HSE06 (partly with r²SCAN force constants) + T-matrix and Boltzmann transport run on 3C-SiC (F-43m), Ti on Si's site, neutral, 1e20 defects/cm³ (remark: the same calculation in r2SCAN missed its lab check; may not be converged in the phonon mesh; from a small supercell, whose images affect the defect strongly) finished: 300 K lattice thermal conductivity with phonon MFPs boundary-limited to 20 nm = 32.1 W/mK, 300 K lattice thermal conductivity with phonon MFPs boundary-limited to 100 nm = 74.6 W/mK, 300 K lattice thermal conductivity with phonon MFPs boundary-limited to 1000 nm = 141 W/mK
HSE06 (partly with r²SCAN force constants) + T-matrix and Boltzmann transport run on AlN, Li_Al defect, charge state -2, free-carrier scattering neglected, defect concentration 1 × 10²⁰ cm⁻³, directionally averaged (remark: the same calculation in r2SCAN missed its lab check on dopants that give free carriers; the defect's scattering is probably a little low) finished: 300 K lattice thermal conductivity with phonon MFPs boundary-limited to 20 nm = 30.7 W/mK, 300 K lattice thermal conductivity with phonon MFPs boundary-limited to 100 nm = 71.1 W/mK, 300 K lattice thermal conductivity with phonon MFPs boundary-limited to 1000 nm = 138 W/mK